First-principles data

- N2 O1 Zr2 [C2, #5]: r²SCAN shifted to the HSE06 gap onset of direct absorption at 1 per μm 3.17 eV, calculated onset above band gap 0.04 eV, onset of direct absorption at 10 per μm 3.47 eV, direct absorption at 589 nm 0.00 per μm, efficiency of an ideal solar cell 0.5 μm thick by direct absorption 3.0 %